Calculated properties

DFT-r2SCAN gives tetragonal Ti2Ni2IrPtAl2 (P-4m2) a net magnetization of 0.00 Bohr magnetons per atom.
DFT-r2SCAN predicts that orthorhombic Pb5Zr3Ti2O15 (lead zirconium titanium oxide) (Cmm2) has a formation energy per atom of -2.63 eV/atom.